Task: estimate the rVV10 result for InGa3Te4 (space group P3m1) (+1.5% uniaxial strain along [1-100]).
Answer: energy relative to the unstrained cell 1.161 meV/atom and uniaxial stress, positive in tension 0.746 GPa